Computed values

YScIn2N4 [P2/m] by DFT-HSE06 → computed largest energy gap near the Fermi level 2.933 eV, computed energy of the lowest unoccupied state relative to the highest occupied state 2.933 eV
SrMoNiP2 [I-4m2], neutral Mo-on-Ni antisite defect, 25-atom cell, chemical potentials of the pure elements by DFT-PBEsol → E_form 1.08 eV
Ta2MoN3 [P-62m], neutral missing Mo atom, 36-atom cell, chemical potentials of the pure elements by DFT-HSE06 (remark: doubtful: it includes the strain energy of another functional's geometry) → E_form 0.19 eV
NbIr3 [Pm-3m], Na replacing Ir, substitution level 1/24 by DFT-r2SCAN → electronic DOS in a window of about ±0.4 eV centered on the Fermi energy 0.445 states/eV per atom
KNbO3 [Amm2], neutral C interstitial, 30-atom cell, from the pure elements by DFT-PBEsol → E_form 4.82 eV
InAlSb2 [P-4m2], neutral Sb-on-Al antisite defect, 32-atom cell, chemical potentials of the pure elements by MACE-MPA-0 (machine-learned potential) → E_form 1.09 eV
RaMn2Bi2 [I4/mmm], neutral Bi-on-Mn antisite defect, 25-atom cell, chemical potentials of the pure elements by DFT-PBEsol → E_form 0.71 eV
PtPd8Sn2 [Immm], (001) surface, 5.9 Å film by DFT-r2SCAN → surface energy per unit area 1.45 J/m²
FeSbSe [P21/c], (100) surface, 11.3 Å film by HISS → electron affinity 4.16 eV
Ta3Ru [P4/mmm], Au replacing Ru, substitution level 1/8 by DFT-r2SCAN (remark: doubtful: it includes the strain energy of another functional's geometry) → energy of substitution 1.74 eV
triclinic NbS3 by GAM → computed lowest direct bandgap 0.738 eV; vs experiment: NbS3 (type II, P21/m): band gap 0.38 eV (Peierls gap 2Δ of the charge-density-wave state)
VSbRh6 [P4/mmm] by DFT-PBEsol → electronic DOS in a window of about ±0.4 eV centered on the Fermi energy 0.736 states/eV per atom, VRh3–SbRh3 mixing energy (Pm-3m endmembers as reference) 1.788 meV atom⁻¹
Pd4AgSn, slab model of the (100) surface, around 8 Å in thickness, indices relative to the ordered structure's axes by DFT-PBEsol → electronic DOS in a window of about ±0.2 eV centered on the Fermi energy 0.486 states/eV per atom
Nb2W2Mo3C7 [P3m1], Ag replacing Mo (site 2 of 3), x_Ag = 11.1% by DFT-r2SCAN → lattice parameter a 2.959 Å, lattice parameter c 19.91 Å, average distance from the dopant site to its 6 nearest neighbors 2.358 Å, relative change in volume per atom 0.873 %
YSc3In2N6 [P2/m], neutral Sc vacancy (site 1 of 2), 24-atom cell, from the pure elements by DFT-HSE06 (remark: doubtful: it includes the strain energy of another functional's geometry) → E_form 11.07 eV
Sc2IrNi3 [R-3m], neutral missing Sc atom, 24-atom cell, chemical potentials of the pure elements by DFT-HSE06 (remark: doubtful: it includes the strain energy of another functional's geometry) → E_form 2.53 eV